ordered AlSb0.125As0.875 [F-43m], Ge substituting for Sb, ordered phase of the alloy by r²SCAN => Bader charge of the Ge atom (defect charge 0) -2.14 e, Bader charge of the Ge atom (defect charge -1) -2.41 e